{"compound": "FeRe2CSn", "space_group": "P4/mmm, No. 123", "method": "MACE-MPA-0 (machine-learned potential)", "remark": "not the ground state", "elastic tensor component C44 [GPa]": 75.16}
{"compound": "Zn17Th2", "space_group": "R-3m, No. 166", "method": "MACE-MPA-0 (machine-learned potential)", "elastic tensor component C44 [GPa]": 47.13, "Poisson's ratio (Hill)": 0.275, "polycrystalline longitudinal sound velocity [km s⁻¹]": 4.333, "polycrystalline shear wave velocity [km s⁻¹]": 2.415, "Debye temperature derived from elastic moduli [K]": 314.0}
{"compound": "Zr2Ga3Al3", "space_group": "P-4m2", "method": "PET-OMAD-S (machine-learned potential)", "elastic tensor component C44 [GPa]": 60.44}
{"compound": "Cd3Mg3S5Se", "space_group": "P3m1", "method": "PET-OMat-S (machine-learned potential)", "elastic tensor component C44 [GPa]": 15.88, "Poisson's ratio (Hill)": 0.346, "polycrystalline longitudinal sound velocity [km s⁻¹]": 4.612, "polycrystalline shear wave velocity [km s⁻¹]": 2.238, "Debye temperature derived from elastic moduli [K]": 255.3}
{"compound": "Zn3HgS3Se", "space_group": "P3m1, No. 156", "method": "DFT (PBE)", "elastic tensor component C44 [GPa]": 20.64, "Poisson's ratio (Hill)": 0.317, "polycrystalline longitudinal sound velocity [km s⁻¹]": 4.195, "polycrystalline shear wave velocity [km s⁻¹]": 2.171, "Debye temperature derived from elastic moduli [K]": 256.2}
{"compound": "Zr3CN2", "space_group": "P-3m1, No. 164", "method": "SevenNet-0 (machine-learned potential)", "elastic tensor component C44 [GPa]": 125.6}
{"compound": "Pd3Co2Fe2", "space_group": "I4mm, No. 107", "method": "EAM (force field)", "elastic tensor component C44 [GPa]": 94.62}
{"compound": "ZnCd2MgTe4", "space_group": "P3m1, No. 156", "method": "PET-OMat-S+D3(BJ) (machine-learned potential)", "elastic tensor component C44 [GPa]": 10.60, "Poisson's ratio (Hill)": 0.355, "polycrystalline longitudinal sound velocity [km s⁻¹]": 3.318, "polycrystalline shear wave velocity [km s⁻¹]": 1.571, "Debye temperature derived from elastic moduli [K]": 164.7}
{"compound": "AlGaP2", "space_group": "P3m1, No. 156", "method": "PET-MAD-S 1.6 (machine-learned potential)", "elastic tensor component C44 [GPa]": 40.28}
{"compound": "TiNdO2S", "space_group": "P4/mmm, No. 123", "method": "MACE-MPA-0 (machine-learned potential)", "elastic tensor component C44 [GPa]": 22.73, "Poisson's ratio (Hill)": 0.356, "polycrystalline longitudinal sound velocity [km s⁻¹]": 6.046, "polycrystalline shear wave velocity [km s⁻¹]": 2.861, "Debye temperature derived from elastic moduli [K]": 387.7}
{"compound": "La2CuVO6", "space_group": "P4/mmm", "method": "PET-OMat-S (machine-learned potential)", "elastic tensor component C44 [GPa]": 4.49, "Poisson's ratio (Hill)": 0.419}
{"compound": "C3GeSi6", "space_group": "R3m, No. 160", "method": "GFN1-xTB (tight binding)", "elastic tensor component C44 [GPa]": 53.93}
{"compound": "Zr3Si3N8", "space_group": "R-3m, No. 166", "method": "PET-MAD-S 1.6+D3(BJ) (machine-learned potential)", "elastic tensor component C44 [GPa]": 71.37, "Poisson's ratio (Hill)": 0.345, "polycrystalline longitudinal sound velocity [km s⁻¹]": 8.187, "polycrystalline shear wave velocity [km s⁻¹]": 3.984, "Debye temperature derived from elastic moduli [K]": 603.1}
{"compound": "HgCdSSe", "space_group": "P3m1, No. 156", "method": "PET-OMat-S (machine-learned potential)", "elastic tensor component C44 [GPa]": 13.06, "Poisson's ratio (Hill)": 0.356, "polycrystalline longitudinal sound velocity [km s⁻¹]": 3.282, "polycrystalline shear wave velocity [km s⁻¹]": 1.550, "Debye temperature derived from elastic moduli [K]": 170.2}
{"compound": "Cu10HfCa", "space_group": "P6/mmm, No. 191", "method": "PET-OMat-S (machine-learned potential)", "elastic tensor component C44 [GPa]": 41.07}
{"compound": "La5ScO9", "space_group": "R3", "method": "MACE-MPA-0 (machine-learned potential)", "elastic tensor component C44 [GPa]": 48.86, "Poisson's ratio (Hill)": 0.342, "polycrystalline longitudinal sound velocity [km s⁻¹]": 4.505, "polycrystalline shear wave velocity [km s⁻¹]": 2.207, "Debye temperature derived from elastic moduli [K]": 291.8}
{"compound": "Al2GaInS6", "space_group": "R3, No. 146", "method": "MACE-MPA-0+D3(BJ) (machine-learned potential)", "elastic tensor component C44 [GPa]": 30.67, "Poisson's ratio (Hill)": 0.328, "polycrystalline longitudinal sound velocity [km s⁻¹]": 6.126, "polycrystalline shear wave velocity [km s⁻¹]": 3.102, "Debye temperature derived from elastic moduli [K]": 392.2}
{"compound": "Co2RbKO3", "space_group": "R-3m, No. 166", "method": "CHGNet 0.3.0 (machine-learned potential)", "remark": "not the ground state", "elastic tensor component C44 [GPa]": 1.94, "Poisson's ratio (Hill)": 0.334}
{"compound": "BaAlGa", "space_group": "P-6m2", "method": "PET-MAD-S 1.6 (machine-learned potential)", "elastic tensor component C44 [GPa]": 24.62, "Poisson's ratio (Hill)": 0.230, "polycrystalline longitudinal sound velocity [km s⁻¹]": 4.088, "polycrystalline shear wave velocity [km s⁻¹]": 2.421, "Debye temperature derived from elastic moduli [K]": 257.7}
{"compound": "PtPdSi", "space_group": "P-62m, No. 189", "method": "PET-OMat-S (machine-learned potential)", "elastic tensor component C44 [GPa]": 75.70, "Poisson's ratio (Hill)": 0.374, "polycrystalline longitudinal sound velocity [km s⁻¹]": 4.571, "polycrystalline shear wave velocity [km s⁻¹]": 2.053, "Debye temperature derived from elastic moduli [K]": 281.1}
{"compound": "Pt", "space_group": "Fm-3m, No. 225", "method": "r²SCAN+rVV10", "elastic tensor component C44 [GPa]": 65.08, "Poisson's ratio (Hill)": 0.406, "polycrystalline longitudinal sound velocity [km s⁻¹]": 4.106, "polycrystalline shear wave velocity [km s⁻¹]": 1.631, "Debye temperature derived from elastic moduli [K]": 222.0, "measured": "C44 = 76.5 GPa (single crystal, 300 K), Poisson's ratio = 0.39 (fcc, 293 K), longitudinal speed of sound = 4.08 km/s (ultrasonic), transverse speed of sound = 1730 m/s (293 K), Debye temperature = 234 K (fcc, bulk value)"}
{"compound": "GaInCu2Ni2", "space_group": "P-6m2, No. 187", "method": "MACE-MPA-0 (machine-learned potential)", "elastic tensor component C44 [GPa]": 21.13}
{"compound": "Hf3Sr2BaO9", "space_group": "P4/mmm, No. 123", "method": "SevenNet-l3i5 (machine-learned potential)", "elastic tensor component C44 [GPa]": 80.89, "Poisson's ratio (Hill)": 0.251, "polycrystalline longitudinal sound velocity [km s⁻¹]": 6.174, "polycrystalline shear wave velocity [km s⁻¹]": 3.560, "Debye temperature derived from elastic moduli [K]": 483.6}
{"compound": "CuRhCs4C4", "space_group": "P-3m1, No. 164", "method": "PET-OMat-S (machine-learned potential)", "elastic tensor component C44 [GPa]": 3.86}
{"compound": "Al6PAs5", "space_group": "P3m1, No. 156", "method": "SevenNet-l3i5 (machine-learned potential)", "elastic tensor component C44 [GPa]": 28.49, "Poisson's ratio (Hill)": 0.294, "theoretical Vickers hardness (Hv, empirical model) [GPa]": 4.928, "polycrystalline longitudinal sound velocity [km s⁻¹]": 5.729, "polycrystalline shear wave velocity [km s⁻¹]": 3.093, "Debye temperature derived from elastic moduli [K]": 361.3}
{"compound": "AlInS3", "space_group": "R-3, No. 148", "method": "PET-OMAD-S (machine-learned potential)", "elastic tensor component C44 [GPa]": 28.28, "Poisson's ratio (Hill)": 0.320, "polycrystalline longitudinal sound velocity [km s⁻¹]": 5.772, "polycrystalline shear wave velocity [km s⁻¹]": 2.972, "Debye temperature derived from elastic moduli [K]": 368.6}
{"compound": "LiAlTe2", "space_group": "R3m", "method": "PET-OMat-S (machine-learned potential)", "elastic tensor component C44 [GPa]": 8.06}
{"compound": "1T-SnSSe", "method": "PET-OMAD-S+D3(BJ) (machine-learned potential)", "elastic tensor component C44 [GPa]": 15.89}
{"compound": "HfZrO4", "space_group": "I-4m2", "method": "PET-OMat-S (machine-learned potential)", "elastic tensor component C44 [GPa]": 33.77, "Poisson's ratio (Hill)": 0.369, "polycrystalline longitudinal sound velocity [km s⁻¹]": 6.205, "polycrystalline shear wave velocity [km s⁻¹]": 2.824, "Debye temperature derived from elastic moduli [K]": 389.8}
{"compound": "Ti4S7Se", "space_group": "R3m, No. 160", "system": "on the lattice of Ge4S7Se", "method": "PET-OMAD-S (machine-learned potential)", "elastic tensor component C44 [GPa]": 26.05, "Poisson's ratio (Hill)": 0.251, "polycrystalline longitudinal sound velocity [km s⁻¹]": 4.753, "polycrystalline shear wave velocity [km s⁻¹]": 2.740, "Debye temperature derived from elastic moduli [K]": 338.6}
{"compound": "Si3CSn2", "space_group": "P3m1", "method": "PET-OMat-S (machine-learned potential)", "elastic tensor component C44 [GPa]": 36.23, "Poisson's ratio (Hill)": 0.267, "polycrystalline longitudinal sound velocity [km s⁻¹]": 5.432, "polycrystalline shear wave velocity [km s⁻¹]": 3.063, "Debye temperature derived from elastic moduli [K]": 366.1}
{"compound": "TiHfN2", "space_group": "P4/mmm, No. 123", "method": "PET-MAD-S 1.6 (machine-learned potential)", "elastic tensor component C44 [GPa]": 98.73, "Poisson's ratio (Hill)": 0.252, "polycrystalline longitudinal sound velocity [km s⁻¹]": 6.545, "polycrystalline shear wave velocity [km s⁻¹]": 3.769, "Debye temperature derived from elastic moduli [K]": 565.4}